First-principles data

When P at the coincidence-site interface formed by Rh(111) and wurtzite-type AlN(000-1) with N termination (0.75 nm² of interface per solute atom, surface cell ratio 4:3, relative rotation 30°, residual AlN strain -0.1% / -0.1%) is calculated with r2SCAN (remark: this method missed its lab check; an idealized interface, with no sites tried inside the AlN), the Rice-Wang change in the work of separation per solute atom (negative if embrittling) (solute on the Rh fracture surface) is -0.22 eV and the change in the work of separation per area (solute on the Rh fracture surface) is -0.05 J/m². When a near-interface O vacancy with added SH, for a-Al2O3 on a-InGaZnO4 (in the amorphous Al2O3, 0.6 Å away from interface 1) is calculated with HISS (remark: one site in one model; the passivant doesn't stay bonded at the defect; includes a wider rearrangement of the stack; an unsure charge correction; the same calculation in HSE06 missed its lab check), the transition level above valence band of amorphous InGaZnO4 (+4/+3) is 1.77 eV.